Calculated properties

According to r²SCAN-D4/SMD//B3LYP-D4, the aqueous cleavage of the Si-O bond of Si-OH at a corner of the cube Si8O12, whose other corners bear H (a cluster model of SiO2) by water (helped by H3PO4) (associative pathway, 3 additional explicit waters, etchant concentration 1 mol/L) (remark: this method missed its lab check; the change with temperature is unreliable) has a log10 of the Eyring rate per bond in s⁻¹ (80 °C, 1 mol/L of etchant) of 0.2 and a log10 of the Eyring rate per bond in s⁻¹ (160 °C, 1 mol/L of etchant) of 0.4.

At the PBE0-D3(BJ)/SMD//B3LYP-D4 level, the Si–O bond-breaking reaction of water with SiF3-OSiH3 (a cluster mimicking SiO2) promoted by H2PO4⁻(aq) (associative pathway, 3 additional explicit waters, etchant concentration 1 mol/L) (remark: this method missed its lab check; the change with temperature is unreliable; another of the molecules may react from a side branch more easily) shows a log10 of the Eyring rate per bond in s⁻¹ (80 °C, 1 mol/L of etchant) of 6.3.

At the LC-ωPBE-D3(BJ)/SMD//B3LYP-D4 level, the aqueous cleavage of the Si-N bond of SiH(OH)2-NHSiH3 (a cluster model of silicon nitride) by two HF (3 further explicit waters, etchant at 1 mol/L, its parts already together, associative path) (remark: this method missed its lab check; the change with temperature is unreliable; ωB97M-V's Si-N barriers are far below those from measured etch rates) shows a log10 of the Eyring rate per bond in s⁻¹ (80 °C, 1 mol/L of preassociated etchant) of 4.2.

According to r²SCAN-D4/SMD//B3LYP-D4, the titanium silicate model compound SiF3-OTi(OH)3 undergoing Si–O cleavage by OH⁻ in aqueous medium (associative pathway, 3 additional explicit waters, etchant concentration 1 mol/L) (remark: this method missed its lab check; the change with temperature is unreliable; the metal has fewer neighbors than in many solids, so may react far more easily than its film; the metal may hold too few waters; forms with a further bridge, which can be much lower, were left out) has a log10 of the Eyring rate per bond in s⁻¹ (80 °C, 1 mol/L of etchant) of 3.8.

At the r²SCAN-D4/SMD//B3LYP-D4 level, HF-induced cleavage of the Si-C bond of SiF3-CF3 in water (cluster model of an as-deposited or plasma-treated low-k film) (associative pathway, 3 additional explicit waters, etchant concentration 1 mol/L) (remark: this method missed its lab check; the change with temperature is unreliable) shows a log10 of the Eyring rate per bond in s⁻¹ (80 °C, 1 mol/L of etchant) of -3.9.

At the ωB97M-V/C-PCM//B3LYP-D4 level, the aqueous cleavage of the Si-N bond of Si(NH2)2(OH)-NHSiH3 (a cluster model of silicon nitride) by OH⁻ (4 further explicit waters, etchant at 1 mol/L, associative path) (remark: this method missed its lab check; the change with temperature is unreliable; ωB97M-V's Si-N barriers are far below those from measured etch rates) shows a log10 of the Eyring rate per bond in s⁻¹ (80 °C, 1 mol/L of etchant) of 2.4.

At the ωB97M-V/C-PCM//B3LYP-D4 level, the F⁻ cleavage of the Si-O bond in SiH(CH3)2-OSiH3 in aqueous solution, a cluster representing a silylated oxide or low-k film (associative pathway, 3 additional explicit waters, etchant concentration 1 mol/L) (remark: this method missed its lab check; the change with temperature is unreliable) shows a log10 of the Eyring rate per bond in s⁻¹ (80 °C, 1 mol/L of etchant) of 1.0.

At the PBE0-D3(BJ)/SMD//B3LYP-D4 level, HF-mediated Nb–O bond scission in the Nb2O5 model cluster NbO(OH)2-ONbO(OH)2 in water (3 additional explicit water molecules, 1 M etchant, pathway in which the metal first binds the incoming group) (remark: this method missed its lab check; the change with temperature is unreliable; the metal has fewer neighbors than in many solids, so may react far more easily than its film; the metal may hold too few waters; ωB97M-V's barriers on metals are below measured ones; forms with a further bridge, which can be much lower, were left out) shows a log10 of the Eyring rate per bond in s⁻¹ (80 °C, 1 mol/L of etchant) of 8.5.